At the DFT-PBEsol level, Sc replacing Al (ScAl) (site 3 of 5) in gallium aluminum nitride (GaAl5N6) (P3m1, #156) (1 in every 20 substituted) shows a unit-cell parameter a of 3.141 Å, a c of 15.11 Å, an average distance from the dopant site to its 4 nearest neighbors of 2.031 Å and a change in cell volume per atom of 1.381 %.
According to DFT-r2SCAN, Ag replacing Pd (AgPd) in strontium palladium arsenide (SrPd2As2) (I4/mmm, #139) (doped with 10% silver) has a unit-cell parameter a of 4.392 Å, a c of 10.42 Å, an average distance from the dopant site to its 4 nearest neighbors of 2.659 Å and a change in cell volume per atom of 0.847 %.
According to DFT-PBEsol, rock-salt ZrC has a unit-cell parameter a of 4.671 Å, a crystallographic density D_x of 6.728 g cm⁻³, a mean distance to the closest neighbouring atom of 2.336 Å and an avg. distance from C to its 6 NNs of 2.336 Å. When it is measured, a = 4.695 Å (NaCl (B1) type) and the density is 6.63 g/cm³ (298 K).
According to DFT-PBEsol, ruthenium vanadium oxide (RuVO4) (Cmmm, #65) has a unit-cell parameter a of 6.520 Å, a lattice parameter b of 6.620 Å, a c of 2.750 Å, a crystallographic density D_x of 6.045 g cm⁻³, a mean distance to the closest neighbouring atom of 1.901 Å and a minimum interatomic distance of 1.888 Å.